Task: estimate the MS0 result for trigonal LaNO<sub>2</sub>Sc<sub>2</sub>(11-20) (space group P-3m1) (9.7 Å thick film).
Answer: work function φ 2.47 eV

Task: estimate the PBEsol result for hexagonal InN<sub>2</sub>SbTi<sub>4</sub>(11-20) (space group P-6m2) (4.7 Å thick film).
Answer: work function φ 3.89 eV

Task: estimate the HSE06 result for trigonal Ga<sub>2</sub>Pd<sub>2</sub>YZn(10-10) (space group P-3m1) (11.0 Å thick film).
Answer: work function φ 4.34 eV

Q: What does PBEsol give for tetragonal CaPt<sub>2</sub>Y(1 1 0) (space group P4/mmm) (12.2 Å thick film)?
A: The work function φ is 3.20 eV.

Task: estimate the LDA result for the (100) surface of RuAl3 (space group P42/mnm) (9.7 Å film).
Answer: work function φ 4.32 eV

Task: estimate the r2SCAN result for a (0 0 1)-oriented surface of orthorhombic HfB (hafnium monoboride) (space group Cmcm) (9.6 Å thick film).
Answer: work function φ 3.28 eV

Q: What does r2SCAN give for tetragonal Au<sub>2</sub>Ga<sub>2</sub>Y(1 0 0) (space group I4/mmm) (4.0 Å thick film)?
A: The work function φ is 4.48 eV.

Task: estimate the r2SCAN result for orthorhombic AsCrPd(0 1 0) (space group Pnma) (7.5 Å thick film).
Answer: work function φ 4.62 eV

Q: What does r2SCAN give for the (100) surface of LaAuInGa2 (space group Imm2) (8.7 Å film)?
A: The work function φ is 4.00 eV.

Q: What does PBEsol give for O on the N site in a sheet of ZrNCl (zirconium chloronitride) (1/8 substitution) (remark: doubtful)?
A: The work function φ is 4.16 eV.

Task: estimate the PBEsol result for rhombohedral AgK<sub>2</sub>Rb<sub>3</sub>Sb<sub>2</sub>(10-10) (space group R-3m) (8.7 Å thick film).
Answer: work function φ 2.36 eV

Q: What does LDA give for a (0001) film of Ru2IrO6 (about 8 Å thick ({111} on the underlying cubic axes), with Se for the outermost O)?
A: The work function φ is 5.17 eV.

Task: estimate the HSE06 result for a (1 0 0)-oriented surface of tetragonal TaB<sub>2</sub> (tantalum diboride) (space group I4<sub>1</sub>/amd) (4.8 Å thick film).
Answer: work function φ 5.31 eV
Experimentally, TaB2 (P6/mmm) has a work function of 4.06 eV (extrapolated to 0 K from linear high-temperature dependence).

Task: estimate the HISS result for tetragonal CrHf<sub>2</sub>Rh(1 1 0) (space group P4/mmm) (4.5 Å thick film).
Answer: work function φ 4.00 eV

Q: What does BLYP give for tetragonal Al<sub>4</sub>GePt(1 0 1) (space group P4/mmm) (10.3 Å thick film) (remark: doubtful)?
A: The work function φ is 3.34 eV.

Task: estimate the MS-PBEl result for orthorhombic AgSr<sub>4</sub>(0 1 0) (space group Fdd2) (11.3 Å thick film).
Answer: work function φ 2.44 eV

Task: estimate the WC result for a (001) film of CeSbTe (about 9 Å thick, with S for the outermost Te).
Answer: work function φ 4.04 eV

Task: estimate the HSE12+SOC result for monoclinic PtSTe(0 0 1) (space group P2<sub>1</sub>/m) (13.4 Å thick film).
Answer: work function φ 4.81 eV

Q: What does HSE06 give for tetragonal Al<sub>4</sub>Fe<sub>5</sub>W(1 0 1) (space group P4/mmm) (5.6 Å thick film) (remark: doubtful)?
A: The work function φ is 4.10 eV.

Q: What does HSE06 give for monoclinic PtSn<sub>2</sub>(1 0 0) (space group P2<sub>1</sub>/c) (12.1 Å thick film)?
A: The work function φ is 4.27 eV.

Q: What does EV93 give for the (001) surface of MnAu2Ag6 (space group C2/m) (12.1 Å film)?
A: The work function φ is 3.62 eV.

Task: estimate the r2SCAN result for tetragonal InPd<sub>2</sub>Pu<sub>2</sub>(1 0 0) (space group P4/mbm) (3.7 Å thick film) (remark: not the ground state).
Answer: work function φ 2.90 eV

Q: What does optB86b-vdW give for tetragonal La<sub>2</sub>Ni<sub>2</sub>Sn(1 0 0) (space group P4/mbm) (11.2 Å thick film)?
A: The work function φ is 2.72 eV.

Task: estimate the PBEsol result for a (100)-oriented film of CaRuSn (~9 Å thick, indexed on the ordered crystal's axes, outermost Ca replaced by Sr).
Answer: work function φ 3.29 eV

Task: estimate the r2SCAN result for monoclinic HfMoN<sub>6</sub>Ti<sub>4</sub>(1 0 0) (space group C2/m) (9.1 Å thick film).
Answer: work function φ 3.42 eV

Q: What does HSE06 give for orthorhombic CoRu<sub>2</sub>Sc<sub>3</sub>(0 1 0) (space group Cmmm) (6.6 Å thick film)?
A: The work function φ is 4.30 eV.

Q: What does HSE06 give for tetragonal Fe<sub>4</sub>Hf<sub>5</sub>Zn(1 1 0) (space group P4/mmm) (6.6 Å thick film) (remark: doubtful)?
A: The work function φ is 4.28 eV.

Q: What does LDA give for the (10-10) surface of Ru3Ir2Co (space group P-3m1) (6.9 Å film)?
A: The work function φ is 4.83 eV.

Q: What does LDA give for tetragonal Ga<sub>3</sub>V(1 0 0) (space group I4/mmm) (5.5 Å thick film) (remark: doubtful: the cell may not be fully relaxed)?
A: The work function φ is 4.52 eV.

Task: estimate the TASK result for the (001) surface of Pt4Ag (space group C2/m) (17.9 Å film).
Answer: work function φ 5.53 eV

Q: What does PBEsol give for the (100) surface of B19 MoRh (space group Pmma) (6.6 Å film)?
A: The work function φ is 4.95 eV.

Q: What does r2SCAN give for trigonal LaPdPt<sub>2</sub>Si<sub>2</sub>(11-20) (space group P-3m1) (10.5 Å thick film)?
A: The work function φ is 4.21 eV.